Computed values

GGA-PBEsol predicts that NiPdCoFe in Pmmm (-3% [010] uniaxial strain) has a maximum distance from Pd to its first-shell neighbors of 2.598 Å and an average lateral strain of 1.243 %.
SevenNet-0 (machine-learned potential) gives a sheet of WReO6 a wavenumber of the lowest-lying optical phonon at the Brillouin zone centre (negative if imaginary) of 54.77 cm-1.
GGA-PBEsol gives Ti$_{3}$Ba$_{4}$O$_{10}$ in Cmce (-1.5% [010] uniaxial strain) an a-axis lattice constant of 5.651 Å, a b-axis lattice constant of 5.566 Å, a unit-cell parameter c of 29.29 Å, a theoretical density of 6.149 g/cc, a mean nearest-neighbour distance of 2.141 Å and a shortest Ba–neighbor distance in the first coordination shell of 2.730 Å.
MACE-MPA-0+D3(BJ) (machine-learned potential) gives ScInO3 in R3c a shear modulus (VRH average) of 73.28 GPa, an E$_{VRH}$ of 192.2 GPa, an elastic stiffness constant C$_{11}$ of 283.4 GPa, an elastic stiffness constant C$_{12}$ of 141.7 GPa, an elastic stiffness constant C$_{13}$ of 110.9 GPa and an elastic stiffness constant C$_{33}$ of 242.9 GPa.
DFT-LDA predicts that WCs$_{2}$I$_{6}$ in Fm$\bar{3}$m has a volume per atom of 37.0 Å3/atom.
r2SCAN meta-GGA gives AgNaCl$_{2}$ in P3m1 a formation energy of -1.35 eV/atom.
SCAN gives GaMn$_{3}$N in Pm$\bar{3}$m a net magnetization of 1.87 μ_B/atom.
PET-OMat-S (machine-learned potential) gives AlMn$_{2}$B$_{2}$ MAB phase (+1% [100] uniaxial strain) a strain energy of 1.006 meV per atom and an axial stress under uniaxial loading (tensile positive) of 3.487 GPa.
DFT-LDA gives PtScSb in F$\bar{4}$3m (in the ScNiSb lattice) a calculated min. direct gap of 1.892 eV.
BLYP gives Ta2In3 in P4/m a formation energy of 0.44 eV/atom.
MACE-MPA-0 (machine-learned potential) gives PdCoIr$_{2}$Si$_{8}$ in R$\bar{3}$m (remark: without LO-TO splitting) a highest optical phonon frequency at Γ of 355 cm-1.
BLYP gives MoTaN$_{2}$ in P$\bar{3}$m1 ((10$\bar{1}$0) in-plane biaxial strain of -1.6%) a volume per atom of 10.7 Å3/atom.
GGA-PBEsol predicts that TaSbO$_{5}$ in I4mm has a CBM effective mass of 0.92 mₑ.
r2SCAN+D3(BJ) gives delta-MoN in P6$_{3}$mc a formation energy of -0.57 eV/atom. Measurements on MoN (phase not stated) find a formation enthalpy of -0.363 eV/atom.
PET-OMat-S (machine-learned potential) predicts that Bi$_{2}$LaLi in P4/nmm (+1.5% axial strain along [110] at fixed cross-section) has a strain energy of 1.805 meV per atom and an axial stress under uniaxial loading (tensile positive) of 1.292 GPa.
GGA-PBEsol predicts that TiSi$_{2}$C$_{3}$ in P3m1 has a wavenumber of the lowest-lying optical phonon at the Brillouin zone centre (negative if imaginary) of 56.87 cm-1.
GFN1-xTB (tight binding) predicts that BP in P63/mmc (-1% uniaxial strain along [1-100]) has a strain energy of 1.760 meV per atom and an axial stress under uniaxial loading (tensile positive) of -3.595 GPa.
GGA-PBE predicts that WSi$_{2}$ in Fm$\bar{3}$m (remark: doubtful) has a mean carrier speed at the Fermi energy of 4.650 10⁵ m/s.
r2SCAN meta-GGA gives Tl2LiFeF6 in P-3m1 a net magnetization of 0.50 μ_B/atom.
HSEsol predicts that InLiO$_{2}$ in P6$_{3}$/mmc has a calculated min. direct gap of 3.279 eV.
GGA-PBEsol gives ordered Ba$_{0.5}$Sr$_{0.5}$RuO$_{3}$ in Amm2 an a-axis lattice constant of 7.446 Å, a b-axis lattice constant of 3.237 Å, a unit-cell parameter c of 10.27 Å, a theoretical density of 7.015 g/cc and a mean nearest-neighbour distance of 2.105 Å.
PBEsol+U gives cubic MoSrO$_{3}$ a wavenumber of the lowest-lying optical phonon at the Brillouin zone centre (negative if imaginary) of 104.5 cm-1.
GGA-PBE predicts that ordered Hf$_{0.5}$Ti$_{0.5}$O$_{2}$ in P2/c (+0.5% [001] uniaxial strain) (remark: doubtful: the differences between the cells may be largely numerical noise or rounding) has a CBM effective mass of 3.31 mₑ.
HSE06@PBE gives In2Au2O3S3 in C2 (-1% biaxial strain in the (100) plane) a calculated E$_{g}$ of 1.02 eV.